{"formula": "gas-phase reaction Al(EtCp)(CH3)2 → Al(cyclo[C(CH2)CHCHCHCH])(CH3)2 + CH3", "xc": "a collision-limit estimate on r²SCAN-D4//PBE0-D3(BJ) with Lindemann falloff", "remark": "not checked against measurements", "log10 of an upper bound on the rate constant in s⁻¹ (300 °C, in 100 Pa of N2)": -6.2}
{"formula": "aqueous cleavage of the Si-O bond of Si(CH2SiH3)(OH)2-OSiH3 (a cluster model of a low-k film or a silane's monolayer) by OH⁻", "case": "3 further explicit waters, etchant at 1 mol/L, associative path", "xc": "ωB97M-V/SMD//B3LYP-D4", "remark": "this method missed its lab check", "gas-phase electronic part of the Gibbs energy barrier at 25 °C [kJ/mol]": 28.3, "continuum solvation part of the Gibbs energy barrier at 25 °C [kJ/mol]": 24.0, "zero-point part of the Gibbs energy barrier at 25 °C [kJ/mol]": 2.8, "thermal enthalpy part of the Gibbs energy barrier at 25 °C [kJ/mol]": -6.0, "entropic (-TΔS) part of the Gibbs energy barrier at 25 °C [kJ/mol]": 14.7}
{"formula": "amorphous InGaZnO4 of low density (5.53 g/cm³)", "case": "In atom (neighbours O at 2.12, 2.15, 2.26 and 2.28 Å; H at 1.72 Å; nearest metal Zn at 3.24 Å; 1.72 Å from the defect) at interstitial H (charge -1; as H on metal; nearest metals In at 1.7 Å, Ga at 2.9 Å, In at 2.9 Å, Ga at 3.4 Å and Ga at 3.5 Å)", "xc": "r²SCAN", "remark": "not checked against measurements; a learned potential made the glass; usually not the lowest form at this charge; includes a lasting rearrangement of the glass; without the cell's charged background, about 0.2 eV higher per unit of positive charge; with the core hole its sign may differ", "initial-state In 1s binding-energy shift (relative to its element's mean in the defect-free film) [eV]": -0.03, "initial-state In 1s binding-energy shift (relative to the same atom without the defect) [eV]": -0.38}
{"formula": "the gas-phase ion-pair formation e⁻ + SMe → H2CS⁺ + H⁻ + e⁻", "case": "parent molecule: methanethiyl radical", "xc": "PBE0-D3(BJ)//ωB97X-D3(BJ)", "remark": "not checked against measurements", "thermochemical threshold energy at 0 K [eV]": 10.94}
{"formula": "Ir", "sg": "#225", "case": "in tension along [100], other stresses relaxed", "xc": "r²SCAN", "remark": "past the first instability in r2SCAN", "strain energy (at 27.5% tensile strain) [meV/atom]": 887.0, "strain energy (at 30% tensile strain) [meV/atom]": 986.9}
{"formula": "gaseous Ge(O)H2⁺", "case": "doublet, cation of: dihydridooxogermanium", "xc": "ωB97X-D3(BJ)", "remark": "the ion is at best metastable", "Ge-O distance [Å]": 1.725, "Ge-H distance (center to ligand) [Å]": 1.515, "H-Ge-H angle [degrees]": 132, "H-Ge-O angle [degrees]": 114}
{"formula": "gaseous BH(NMe2)", "case": "name: (dimethylamido)hydridoboron", "xc": "CCSD(T)//ωB97X-D3(BJ)", "remark": "not checked against measurements", "vertical ionization energy [eV]": 7.52, "adiabatic ionization energy [eV]": 6.37}
{"formula": "bare TiO2-terminated tetragonal SrTiO3(001)", "case": "etch step CH3F(g) → CH3 (on 1 O) + F (on 1 Ti) (CH3F breaking its C-F bond), 1.21 nm² cell", "xc": "ωB97M-V//r²SCAN+rVV10", "remark": "not checked against measurements", "adsorption energy before reaction (negative if bound) [eV]": -0.71, "reaction energy (from the separated reactants to the product) [eV]": -1.84}
{"formula": "bixbyite In2O3", "sg": "#206", "case": "substitutional Zr impurity at the In site, charge +1, on the In site with 6 O at 2.13 to 2.23 Å, atom: In with 6 O at 2.16 to 2.24 Å, 3.4 Å from the defect", "xc": "HSE06 ΔSCF on r²SCAN geometries", "remark": "such values missed their lab check, which had only other elements", "core-level In 3d binding-energy shift (relative to the same site in the perfect crystal) [eV]": 0.45, "core-level In 3d binding-energy shift (relative to the mean over In's sites in the perfect crystal) [eV]": 0.40}
{"formula": "m-ZrO2", "case": "substitutional F impurity at the O site, charge 0, spin 1/2, on the O site with 3 Zr at a mean 2.09 Å, about C1 symmetry", "xc": "PBEsol on HSE06 geometries", "net spin on all the F atoms [electrons]": 0.01, "net spin on all the O atoms [electrons]": 0.30, "net spin on all the Zr atoms [electrons]": 0.69}
{"formula": "H2O2 on Si(100)-(2×1) bearing an OH–H pair on every dimer in the same-side (non-alternating) arrangement along the row", "case": "coverage 0.85 per nm², intact", "xc": "HSE06-D3//r²SCAN+rVV10", "remark": "not checked against measurements; at best metastable, as a reacted form is lower in r2SCAN+rVV10", "adsorption energy (negative if bound) [eV]": -0.69}
{"formula": "pristine (100)-oriented Si0.5Ge0.5 surface with p(2×2)-ordered asymmetric dimers", "case": "recoil ejection of Ge from the surface, kick along the outward normal to the Ge atom, which has 1 Ge-Ge and 2 Ge-Si bonds to the surface and lies 0.01 Å below the highest atom, 1.22 nm² cell at 0 K", "xc": "r²SCAN molecular dynamics", "remark": "not checked against measurements", "outward kinetic energy left to the Ge once it has escaped (estimated after a recoil of 7.778 eV) [eV]": 0.18, "outward kinetic energy left to the Ge once it has escaped (estimated after a recoil of 8.206 eV) [eV]": 0.80}